Simulation summary

Task: estimate the r2SCAN result for an O atom (bonded to 3 In and 1 Zn; 2.64 Å from the defect) at an O vacancy holding one H (charge +1; as H on metal; the missing O was bonded to 3 In; nearest metals In at 2.0 Å, In at 2.2 Å, In at 2.3 Å, Ga at 3.2 Å and Zn at 3.6 Å) in low-density amorphous InGaZnO4 (4.75 g/cm³) (remark: such values missed their lab check; a learned potential made the glass).
Answer: ¹⁷O C_Q -1.89 MHz and quadrupolar asymmetry 0.87

Q: What does HSE06 on r2SCAN geometries give for an O atom (bonded to 3 In and 1 Zn; 3.03 Å from the defect) at interstitial H (charge -1; as a hydroxyl; nearest metals In at 2.3 Å, In at 2.7 Å, Zn at 2.8 Å, In at 2.8 Å and Zn at 3.0 Å) in non-crystalline In-Zn oxide of metal composition In:Zn = 1:1 (remark: such values missed their lab check; a learned potential made the glass; it may ionize in a larger cell; metals trap two of the electrons, and in HSE06 such forms are almost never as stable as charge +1; includes a lasting rearrangement of the glass)?
A: The ¹⁷O C_Q is -2.05 MHz.

Task: estimate the r2SCAN with semicore states result for an O atom (bonded to 2 In and 1 Ga at 2.02 to 2.10 Å) in non-crystalline In-Ga oxide of metal composition In:Ga = 1:1 (defect-free, quenched sample 1) (remark: such values missed their lab check; a learned potential made the glass).
Answer: ¹⁷O C_Q 3.79 MHz

Q: What does r2SCAN give for an O atom (bonded to 2 In and 1 Ga; 3.44 Å from the defect) at an O vacancy (charge +2; the missing O was bonded to 4 In; nearest metals In at 2.0 Å, In at 2.2 Å, In at 2.3 Å, In at 3.0 Å and Ga at 3.2 Å) in non-crystalline In-Ga oxide of metal composition In:Ga = 3:1 (remark: such values missed their lab check; a learned potential made the glass)?
A: The ¹⁷O C_Q is -4.02 MHz and the quadrupolar asymmetry is 0.56.